DFT results

According to r2SCAN+rVV10, monoclinic Rb2SrCaCl6 in P2_1/c, no. 14 has a dNN(Ca–Cl) of 2.71 Å, a dNN(Sr–Cl) of 2.84 Å and a dNN(Rb–Cl) of 3.26 Å.
At the DFT (r2SCAN) level, rhombohedral Hf3Pd2Al7 in R-3m, no. 166 shows a rigidity modulus of 90.9 GPa, a Young's modulus of 224 GPa, a negative ratio of transverse to axial strain of 0.23, a volumetric mass density of 7.84 g/cm3, a modulus of hydrostatic compression of 139 GPa and a universal anisotropy of 0.03.